Computed values

Formula  Symmetry  System  Functional  Remark  Result
tetragonal FeCo2Pt5Ni2  P4/mmm, no. 123  -  r²SCAN  -  net magnetic moment μ 1.09 μB per atom
rhombohedral Sc2Rh4ZnSn  R-3m, no. 166  -  r²SCAN  -  E_f -0.93 eV per atom
monoclinic VZn2CdGa3  C2/m, no. 12  -  HSE06  -  transverse acoustic velocity vT in polycrystalline form 2.748 km s⁻¹; ΘD (elastic) 354.4 K
monoclinic ZrS2  C2/m, no. 12  neutral V_{S} defect (site 2 of 3), 36-atom simulation cell, S-rich chemical potentials  r²SCAN  -  formation energy E_f 3.39 eV
trigonal PtSSe  P3m1, no. 156  P_{S} defect (site 3 of 4), doped with 25% phosphorus  LDA  -  near-Fermi-level density of states (DOS, window half-width ≈ 0.4 eV) 0.239 states/eV per atom
(001)-oriented orthorhombic CsAgSe4 surface  P2_12_12_1, no. 19  13.9-Å-thick slab  SevenNet-l3i5 (machine-learned potential)  -  surface energy γ 0.06 J m⁻²
rhombohedral Sc5Zr3N8  R-3m, no. 166  -  r²SCAN  -  near-Fermi-level density of states (DOS, window half-width ≈ 0.4 eV) 0.198 states/eV per atom
CaRhAl5  P4/mmm  Cd substituting for Al (12-fold site), 1 in 20  r²SCAN  -  ΔE_sub 0.25 eV
monoclinic NaLi2LaBi2  C2/m, no. 12  Ca_{Na} defect, 1-in-4 replacement  HISS  doubtful  total spin moment per cell 0.500 μ_B; maximum local spin moment 0.055 μ_B
cubic CaPtGe  P2_13, no. 198  -  r2SCAN+D3(BJ)+SOC  -  near-Fermi-level density of states (DOS, window half-width ≈ 0.4 eV) 0.269 states/eV per atom
Y3PdIn2Al3  P-62m  -  PBEsol  -  lowest optical phonon frequency at Γ (imaginary shown as negative) 99.85 cm-1
α-cristobalite GeO2  P4_12_12, no. 92  -  PBEsol  -  me* 0.45 m_0
cubic AgBC4N4  P-43m, no. 215  Au_{B} defect, 1-in-4 replacement  r2SCAN+D3(BJ)-ATM  doubtful: it includes the strain energy of another functional's geometry  ΔE_sub 3.34 eV
Ag2CrGaF8  Cmmm  (010) surface, 11.4 Å film  r²SCAN  -  IP 6.76 eV
orthorhombic ordered Cd0.5Zn0.5S0.25Se0.75  Amm2, no. 38  Ga_{Cd} defect, 1-in-8 replacement  r²SCAN  -  cell length a 4.087 Å; length of lattice vector b 8.240 Å; c 11.76 Å; average distance from the impurity site to the 4 nearest atoms 2.500 Å; per-atom volume change ΔV/V0 -0.117 %
(100)-oriented monoclinic Hf2Ti4In3 surface  C2/m, no. 12  13.8-Å-thick slab  vdW-DF-cx  -  near-Fermi-level density of states (DOS, window half-width ≈ 0.2 eV) 1.000 states/eV per atom
PdNiSn2  P-3m1  (10-10) surface, 6.9 Å film  r²SCAN  -  workfunction 4.32 eV
HfAg3S4  P-43m  Zr substituting for Hf, 1 in 4  r²SCAN  -  ΔE_sub 0.02 eV
(110)-oriented tetragonal CaY2Cu surface  P4/mmm, no. 123  4.9-Å-thick slab  r²SCAN  -  workfunction 2.94 eV
Ca2SCl2  R-3m  sheet, 2 layers  LDA  -  computed smallest direct gap 4.103 eV
trigonal Hf6CN  P-31c, no. 163  Ti_{Hf} defect, 1-in-24 replacement  r²SCAN  -  near-Fermi-level density of states (DOS, window half-width ≈ 0.4 eV) 0.676 states/eV per atom
monoclinic Na2AgBi3ZrS8  C2/m, no. 12  -  MACE-MPA-0 (machine-learned potential)  -  cell volume per atom 24.8 Å3/atom
hexagonal CoCuSn2  P-6m2, no. 187  -  r²SCAN  without LO-TO splitting  highest-frequency Γ mode without LO–TO splitting 235 cm-1
orthorhombic GeSi2  Amm2, no. 38  -  HSE06  -  computed largest eigenvalue gap in the neighborhood of the Fermi level 0.854 eV; computed energy separation between the highest filled and lowest empty states 0.854 eV
tetragonal Ti2Rh  I4/mmm, no. 139  Pd_{Rh} defect, 1-in-9 replacement  r2SCAN+SOC  -  near-Fermi-level density of states (DOS, window half-width ≈ 0.4 eV) 0.587 states/eV per atom
monoclinic MnNiV2O7  C2, no. 5  -  r²SCAN  not the ground state  cell volume per atom 12.0 Å3/atom
Co2AlSi  -  thin film exposing the (110) face, ≈8-Å-thick layer with the outermost Al substituted by Ga, indices in the ordered crystal's lattice basis  HISS  -  net magnetic moment μ 0.44 μB per atom
AcLaTl2Se4  P2/m  -  HSE06  -  Hill shear modulus 19.25 GPa; Young's modulus E in the Hill approximation 48.86 GPa; Poisson's ratio (Voigt–Reuss–Hill average) 0.269; speed of sound (longitudinal, polycrystalline) 3.007 km s⁻¹; transverse acoustic velocity vT in polycrystalline form 1.690 km s⁻¹; ΘD (elastic) 173.5 K
Cd4ZnS4Te  I-4m2  (100) surface, 6.2 Å film  PET-OMat-S (machine-learned potential)  doubtful: the cells may differ in a second way, such as a distortion that only some of them made, so their differences needn't come from the stated change  surface energy γ 0.32 J m⁻²
orthorhombic ordered Sn0.6Ge0.4  Imma, no. 74  -  PBEsol  -  cell volume per atom 29.9 Å3/atom
HgGe2S2  R-3m  Se substituting for S, 1 in 14  HSE06  -  computed largest eigenvalue gap in the neighborhood of the Fermi level 0.612 eV; computed energy separation between the highest filled and lowest empty states 0.612 eV
hexagonal CoCu3  P-6m2, no. 187  -  MACE-MPA-0 (machine-learned potential)  -  Hill shear modulus 49.92 GPa; Young's modulus E in the Hill approximation 134.2 GPa; elastic stiffness coefficient c11 225.8 GPa; elastic stiffness coefficient c12 138.4 GPa; elastic stiffness coefficient c13 79.72 GPa; elastic stiffness coefficient c33 250.1 GPa